Simulation summary

single H$_{2}$S molecule on freestanding graphene with a pore formed by removing one six-carbon ring and substituting N for the 6 edge atoms
functional: r2SCAN+rVV10
remark: r2SCAN+rVV10 missed its lab check on the few such cases measured; the molecule can also react with the sheet
potential energy at the permeation saddle point relative to infinite gas–sheet separation: 0.79 eV
adsorption energy (in its physisorption well on the way in, negative if bound): -0.480 eV
adsorption energy (in its physisorption well on the way out, negative if bound): -0.420 eV